- α-cristobalite SiO2(101) terminated by 4.9 non-geminal single silanol groups per nm², reaction Hf-O-H* + Ti(OMe)4 → Hf-O-Ti(OMe)3* + MeOH (next cycle's ligand exchange; following O-H* + HfCl4 → O-HfCl3* + HCl and then O-HfCl3* + H2O → O-HfCl2(OH)* + HCl and then O-HfCl2(OH)* + H2O → O-HfCl(OH)2* + HCl and then O-HfCl(OH)2* + H2O → O-Hf(OH)3* + HCl; the grafted Hf is bonded to one O and one OH of the surface), surface supercell of 1.63 nm²: transition-state theory on r2SCAN+rVV10 (remark: this method missed its lab check on barriers; the products lie above the transition state) log10 of the rate constant in s⁻¹ from the adsorbed state at 100 °C 2.1, log10 of the rate constant in s⁻¹ from the adsorbed state at 200 °C 4.3, log10 of the rate constant in s⁻¹ from the adsorbed state at 300 °C 5.7, log10 of the rate constant in s⁻¹ from the adsorbed state at 400 °C 6.7
- the gas-phase dissociative electron attachment e⁻ + WH6 → WH5 + H⁻: B2GP-PLYP-D3(BJ)//ωB97X-D3(BJ) (remark: not checked against measurements) minimum energy thermochemically required for the reaction at 0 K 2.18 eV
- the aqueous cleavage of the Zn-O bond of Zn(OH)(H2O)2-OGa(OH)2(H2O) (a cluster model of an oxide of In, Ga, Zn or Sn, such as IGZO or ITO) by OH⁻, 3 further explicit waters, etchant at 1 mol/L, hydrolysis: PBE0-D3(BJ)/SMD//B3LYP-D4 (remark: this method missed its lab check; the metal has fewer neighbors than in many solids, so may react far more easily than its film; the metal may hold too few waters; ωB97M-V's barriers on metals are below measured ones; forms with a further bridge, which can be much lower, were left out) activation free energy at 25 °C (largest rise from the reactants or any earlier minimum) 30.9 kJ/mol, log10 of the per-bond transition state theory rate in s⁻¹ at 25 °C in 1 M etchant 7.4
- Ir [Fm-3m, #225], free-standing 1.36 nm thick (110) film, at 300 K, for charge transport in the [001] direction in a slab of 10 atomic planes: r²SCAN (remark: not checked against measurements) ballistic conductance per unit width at E − E_F = -0.2 eV 18.8 G₀/nm, ballistic conductance per unit width at E − E_F = -0.1 eV 19.5 G₀/nm, ballistic conductance per unit width at E − E_F = +0.1 eV 20.7 G₀/nm, ballistic conductance per unit width at E − E_F = +0.2 eV 21.6 G₀/nm
- amorphous indium gallium oxide with an atomic In:Ga ratio of 1:5, Ga atom (bonded to 4 O; 3.73 Å from the defect) at an O vacancy holding one H (charge +1; as H on metal; the missing O was bonded to 3 Ga; nearest metals Ga at 1.8 Å, Ga at 1.8 Å, Ga at 2.2 Å, Ga at 3.5 Å and Ga at 3.9 Å): HSE06 on r2SCAN geometries (remark: such values missed their lab check; a learned potential made the glass) ⁷¹Ga QCC (C_Q) 15.4 MHz
- CH2NC(CH3)NC adsorbed on the Rh (111) facet: RPBE//rev-vdW-DF2 (remark: the same calculation in rev-vdW-DF2 missed its lab check) ΔE_form with CH4, NH3 and H2 gases as the energy reference 6.18 eV
- W [Im-3m], free-standing 0.67 nm thick (110) film, 3 atomic layers, 300 K, current along [001]: PBEsol + non-self-consistent spin-orbit coupling on rescaled r2SCAN geometries (remark: not checked against measurements) ballistic conductance per unit width at E − E_F = -0.2 eV 13.1 G₀/nm, ballistic conductance per unit width at E − E_F = -0.1 eV 12.4 G₀/nm, ballistic conductance per unit width at E − E_F = +0.1 eV 9.87 G₀/nm, ballistic conductance per unit width at E − E_F = +0.2 eV 9.79 G₀/nm
- PF adsorbed on Mo/N-terminated β-Mo2N(001): rev-vdW-DF2 (remark: some starts fell apart, so it may be short-lived) net adsorbate charge (Bader partitioning of the electron density) -0.71 e, adsorption-induced work function change at a coverage of one adsorbate per 1.08 nm² 0.54 eV, highest harmonic vibrational frequency of the adsorbate 703 cm^-1
- reaction NH3* + F* → NH2* + HF* on Mo(321) precovered with 7.2 F per nm², A = 1.11 nm²: harmonic transition-state theory on RPBE//rev-vdW-DF2 log10 of the site-normalized forward rate constant in s⁻¹ at unit coverages, 200 °C -1.1, log10 of the site-normalized forward rate constant in s⁻¹ at unit coverages, 300 °C 1.3, log10 of the site-normalized forward rate constant in s⁻¹ at unit coverages, 400 °C 2.9
- underdense amorphous InGaZnO4 of density 5.53 g/cm³, Ga atom (neighbours O at 1.82, 1.82, 1.85 and 1.91 Å; nearest metal In at 2.99 Å; 2.52 Å from the defect) at interstitial H (charge +1; as a hydroxyl; nearest metals Zn at 2.4 Å, Ga at 2.5 Å, Ga at 2.5 Å, In at 2.6 Å and In at 3.0 Å): r2SCAN ΔSCF (remark: not checked against measurements; a learned potential made the glass; without the cell's charged background, about 0.2 eV higher per unit of positive charge) Ga 2p core-level binding energy shift relative to the Ga average in the defect-free film 0.72 eV
- the gas-phase ion-pair formation e⁻ + SiHCl2 → SiCl2⁺ + H⁻ + e⁻: PBE0-D3(BJ)//ωB97X-D3(BJ) (remark: not checked against measurements) minimum energy thermochemically required for the reaction at 0 K 10.94 eV
- gas-phase dissociative electron attachment e⁻ + HfF4(OMe2) → HfF4⁻ + Me2O: B2GP-PLYP-D3(BJ)//ωB97X-D3(BJ) (remark: not checked against measurements) minimum energy thermochemically required for the reaction at 0 K 0.58 eV
- V_O–H complex near the a-Al2O3/a-InGaZnO4 interface, 0.4 Å into the a-Al2O3 from interface 2: HISS (remark: one site in one model; includes a wider rearrangement of the stack; not checked against measurements) energy released on binding a free H atom, with the defect in charge state +1 both before and after 3.89 eV
- diamond (C), Au_C: DD-RSH-CAM (remark: spin-orbit coupling matters here, and is left out; less sure for a partly filled d or f shell) (-/2-) defect level above the top of the valence band 4.78 eV, (-/2-) defect level below the bottom of the conduction band 0.78 eV
- the gas-phase dissociative ionization e⁻ + WFCl2 → WCl2 + F⁺ + 2 e⁻: PBE0-D3(BJ)//ωB97X-D3(BJ) (remark: not checked against measurements; a ground state's spin is unsure) minimum energy thermochemically required for the reaction at 0 K 23.05 eV
- CO2 adsorbed on amorphous Al2O3 (F: 7.2 nm⁻²), adsorbed without dissociation, 0.90/nm²: ωB97M-V//r2SCAN+rVV10 (remark: not checked against measurements; one small patch, and a learned potential made the glass; the surface is metastable, as it has a lower form) binding energy to the surface (negative if bound) -0.58 eV
- free-standing (001) slab of polar orthorhombic (Pca21) HfO2 with 6 cation layers, clean slab at -3% equibiaxial strain, polar axis along [001], surfaces named for the initial (as-cut) polarization direction: r2SCAN+rVV10 (remark: not checked against measurements; the film left that phase as it relaxed, and what it became depends on the search; the k-mesh can miss a band edge) ionisation energy E_I on the P+ side 7.77 eV, ionization energy of the negative polar surface 7.78 eV, electron affinity (positive polarization face) 3.41 eV, χ (P⁻ surface) 3.43 eV, calculated bandgap energy (counting any surface states) 4.36 eV
- GaAs [F-43m, #216], slip by 1/2[1-10] on (110): LDA on r2SCAN geometries (remark: not checked against measurements) unstable stacking fault energy γ_usf with in-plane relaxation also allowed 1405 mJ/m²
- gas-phase reaction PH2(OMe) → PH2 + OMe: a collision-limit estimate on ωB97M(2)//PBE0-D3(BJ) (remark: not checked against measurements) log10 of the upper limit to the high-pressure-limit rate constant (s⁻¹) at 200 °C -18.5, log10 of the upper limit to the high-pressure-limit rate constant (s⁻¹) at 300 °C -12.1, log10 of the upper limit to the high-pressure-limit rate constant (s⁻¹) at 400 °C -7.6
- β-Si3N4(0001) with 6.0 NH2 and 6.0 NH per nm², band of the rock of NH2 bonded to Si (3 modes per cell) at the reacting site before the step N-H* + Hf(OMe)4 → N-Hf(OMe)3* + MeOH, 1.5 nm² cell: rev-vdW-DF2 (remark: not checked against measurements; less sure, as it couples to atoms that were held) I_IR per cell (E ⊥ surface) 5.5 km/mol
- Si-for-Al substitution at the CSL interface of RuAl(110) and WC-type TaN(0001) (Ta-terminated), area per solute 1.51 nm², supercell with 6:10 surface cells, rotation angle 24.7°, in-plane strains in TaN of 1.6% and -0.5%: RPBE (remark: the same calculation in r2SCAN missed its lab check; an idealized interface, with no sites tried inside the TaN; the conductor would break within itself first) Rice-Wang ΔW_sep per solute, solute retained on the cleaved RuAl surface (< 0 embrittling) 0.10 eV
- the third transition state in the aqueous cleavage of the Ti-N bond of Ti(OH)3-NH2 (a cluster model of the oxidised surface of a nitride of Ti) by H3PO4, 3 further explicit waters, etchant at 1 mol/L, a path on which the metal first binds the new group; at this point: Ti-N breaks and H transfer: B3LYP-D4/C-PCM Ti–N_LG distance (LG: leaving group) 3.001 Å, imaginary frequency (absolute value) 203 cm^-1
- the reaction 60/13 Al3Ta(s) + [Al(N(CH3)2)3]2(g) → 32/13 Al4C3(s) + 6 AlN(s) + 60/13 TaC(s) + 18 H2(g): RPBE//rev-vdW-DF2 (remark: this method missed its lab check, putting depositions too far uphill) electronic energy of reaction -7.27 eV, free energy of reaction, ΔG_r, at 200 °C and a partial pressure of 1 bar for each gas -20.33 eV, free energy of reaction, ΔG_r, at 300 °C and a partial pressure of 1 bar for each gas -22.18 eV, free energy of reaction, ΔG_r, at 400 °C and a partial pressure of 1 bar for each gas -24.09 eV
- Al3Sc [Pm-3m], randomly placed interstitial N atoms, 5.8 per 100 lattice sites: GGA-PBEsol typical nearest-neighbour N–N separation 3.59 Å, typical interatomic distance from nitrogen to the closest scandium atom 2.16 Å, typical interatomic distance from nitrogen to the closest aluminum atom 2.01 Å, typical nearest-neighbour Sc–Sc separation 4.00 Å, typical interatomic distance from scandium to the closest aluminum atom 2.85 Å, typical nearest-neighbour Al–Al separation 2.86 Å